We ran r2SCAN on the (001) face of CsAlSnO₄ (space group P2₁, no. 4) and found that its ionization potential is 5.5 eV.
When the (010) face of ZnSiP₂ (space group Pna2₁, no. 33) is calculated with r2SCAN, the ionization potential is 5.7 eV.
When the (010) face of Ag₂CdSnSe₂S₂ (space group Pc, no. 7) is calculated with r2SCAN+rVV10, the ionization potential is 6.0 eV.
We ran r2SCAN+rVV10 on the (102) face of Mg₄Te₃Se (space group I4̄2m, no. 121) and found that its ionization potential is 6.1 eV.
We ran r2SCAN+rVV10 on the (100) face of CsCa₂Cl₅ (space group Cmmm, no. 65) and found that its ionization potential is 6.7 eV.
When the (001) face of KCu₂PS₄ (space group Pbcm, no. 57) is calculated with r2SCAN, the ionization potential is 2.8 eV.
When the (010) face of GaAlS₃ (space group Cmc2₁, no. 36) is calculated with r2SCAN+rVV10, the ionization potential is 6.9 eV.
We ran r2SCAN on the (311̄) face of Ca₃CdO₄ (space group C2/m, no. 12) and found that its ionization potential is 4.4 eV.
We ran r2SCAN on the (011̄2) face of In₂Cr₃O₁₂ (space group R3̄, no. 148) (no spin) and found that its ionization potential is 8.3 eV.
We ran r2SCAN on the (110) face of Pr₂Ti₂O₇ (space group Fd3̄m, no. 227) (remark: 4f levels left out) and found that its ionization potential is 5.7 eV.
We ran r2SCAN on the (010) face of B₃₇N₃₅ (space group Cm, no. 8) and found that its ionization potential is 6.0 eV.
When the (001) face of RbAgIn₂Zr₂F₁₆ (space group P1̄, no. 2) is calculated with r2SCAN, the ionization potential is 7.7 eV.
We ran r2SCAN on the (102) face of Mg₁₂Ni₅Ti₂O₂₁ (space group C2, no. 5) and found that its ionization potential is 4.6 eV.
When the (111) face of NdCuO₃ (space group Pbcm, no. 57) is calculated with r2SCAN (remark: 4f levels left out), the ionization potential is 5.8 eV.
When the (102) face of CdBeS₂ (space group I4̄2d, no. 122) is calculated with r2SCAN+rVV10, the ionization potential is 6.5 eV.
We ran r2SCAN+rVV10 on the (010) face of AcNbO₄ (space group Cmc2₁, no. 36) and found that its ionization potential is 6.6 eV.